Simulation summary

formula, symmetry, case, method, remark, result
MoNaCl6, "R-3, rhombohedral", -, SCAN, doubtful: it includes the strain energy of another functional's geometry, formation energy -1.26 eV per atom
InSc3N4, "Cmmm, orthorhombic", -, PBEsol, -, volume 11.5 Å³ per atom
Ni7Co, "Fm-3m, cubic", fixed CoIr7 cell, PET-OMat-S (machine-learned potential), -, lowest optical phonon at the zone centre (negative if imaginary) 72.75 cm⁻¹
AlOsMoLi, "F-43m, cubic", (001) plane strained biaxially by -1.2%, PBEsol, without LO-TO splitting, highest zone-center phonon 483 cm⁻¹
Pb2Li2S3, "C2/m, monoclinic", -, evGW@r2SCAN, -, computed smallest direct gap 2.160 eV
Zn3CuSc3Si2, "P-62m, hexagonal", -, PBEsol, -, formation energy -0.63 eV per atom
dihafnium nitride (Hf2N), "I4_1/amd, tetragonal", -, SevenNet-0 (machine-learned potential), -, lowest optical phonon at the zone centre (negative if imaginary) 90.39 cm⁻¹
Ga2Cu2STe3, "C2, monoclinic", -, N12, -, bulk modulus 57 GPa